Calculated properties

crystal; space group; case; theory; remark; result; observed
trigonal Rb2PuCl6(10-10) surface; P-3m1; 12.5 Å thin film; HSE06; -; electron affinity 4.33 eV; -
trigonal Y3Co2(10-10) surface; P-3m1; 11.9 Å thin film; HSE06; doubtful: it includes the strain energy of another functional's geometry; surface energy 1.52 J/m²; -
α-silver aluminum oxide; -; -; r²SCAN; -; "onset of strong absorption (10 per μm) 3.386 eV; reflectance at 589 nm 17.66 %; refractive index at 589 nm 2.450; extinction coefficient at 589 nm 0.000; refractive index at 193 nm 0.927; extinction coefficient at 193 nm 1.136"; -
Y3NiZn2; P2/m; -; r²SCAN; -; elastic Debye temperature 296.9 K; -
CrB-type YGe(110) surface; Cmcm; 3.9 Å thin film; HSE06; -; theoretical band gap 0.00 eV; bulk YGe (Cmcm): band gap 0 eV (metallic, no gap)
triclinic TiNb3Mo2Al4; P1; -; r²SCAN; -; mean distance from Nb to its 14 nearest neighbours 2.953 Å; -
tetragonal NiCu2Al; P4/mmm; -; HSE06; -; density of states within about 0.4 eV of the Fermi level 0.333 states/eV per atom; -
tetragonal PdNi5Se8; I-4m2; neutral Ni monovacancy (4-fold site), 28-atom cell, μi = μi(pure element); PET-OMat-S (machine-learned potential); -; defect formation energy 0.60 eV; -
monoclinic TiP4; C2/c; -; r²SCAN; -; energy of formation -0.48 eV per atom; -
ZrPd14In; P4/mmm; neutral Pd vacancy (site 5 of 5), 32-atom cell; r²SCAN; -; density of states within about 0.4 eV of the Fermi level 0.935 states/eV per atom; -
Rb3Li2I5; Immm; (010) surface, 6.1 Å film; r2SCAN+D3(BJ)-ATM; -; electron affinity 1.44 eV; -
Ti2CuAl; P21/m; (001) surface, 15.0 Å film; PBEsol; -; density of states within about 0.2 eV of the Fermi level 1.216 states/eV per atom; -
monoclinic SnGe5(010) surface; P21/m; slab thickness 6.2 Å, H-passivated; HSE06; -; theoretical band gap 1.75 eV; -
rhombohedral AgInSeTe; R3m; S on the Te site, 1-in-7 replacement; r2SCAN+SOC; -; density of states within about 0.4 eV of the Fermi level 0.222 states/eV per atom; -
tetragonal MgZr6Al; P4/mmm; Mn on the Mg site, 1-in-4 replacement; HSE06; doubtful; net spin moment of the cell 3.698 μB; -
Ca2SnO4; Pbam; (100) surface, 5.7 Å film; HSE12s; -; theoretical smallest direct gap 2.983 eV; bulk Ca2SnO4 (Pbam): band gap 5.05 eV